DFT results

With MACE-MPA-0 (machine-learned potential), we obtain for orthorhombic Zr₂Nb₂CoIrSi₄ in C222, orthorhombic a lowest optical-branch frequency at the BZ center (negative for an imaginary mode) of 51.93 1/cm.